## atomic H adsorbed on bare bixbyite Y2O3(111), surface concentration 0.52E14 cm-2
r²SCAN+rVV10 results
min. d(H–O), adsorbate H to surface O: 0.96 Å